Computed values

At the r2SCAN with HSE06 band edges level, Ge(110) covered by VGe2 shows a Φ_Bn of 0.68 eV and a Φ_Bp of -0.03 eV.
At the r2SCAN+rVV10 level, a film of Ti2O(0001) on Nd2O3(0001) (remark: this method failed a lab check: work of separation) shows an ideal work of separation of 2.51 J m⁻².
At the r2SCAN+rVV10 level, a film of Ag2SiS3(10-1) on trigonal La2O3(0001) shows an ideal work of separation of 0.69 J m⁻², a minimum interfacial distance of 1.65 Å and an interface dipole barrier of 1.14 eV.
According to r2SCAN+rVV10, the Al-terminated 312 MAX-type Ti3AlC2(0001)–Ir(111) interface (remark: this method failed its lab check) has an ideal work of separation of 4.77 J m⁻², an interfacial work of adhesion (bounded above by 2γ of the metal) of 4.77 J m⁻² and a contact angle θ of 50 °.